Crystal & Space group & Theory & Remark & Maximum zone-center phonon frequency (no LO-TO splitting) [cm-1] \\
\hline
CaPbSO$_6$ & P312 & HISS+SOC & without LO-TO splitting & 800 \\